Crystal	System	Method	Remark	+1/0 trap level above the valence band edge of amorphous InGa3Zn2O8 [eV]
Ga replacing Al near the interface of an amorphous Al2O3 layer on amorphous InGa3Zn2O8	at a depth of 0.3 Å in amorphous Al2O3 from interface 2, 4-fold coordinated by O	DFT-r2SCAN	one site in one model; one charge is only metastable; the glass itself may hold the carrier; the same calculation in HSE06 missed its lab check	0.07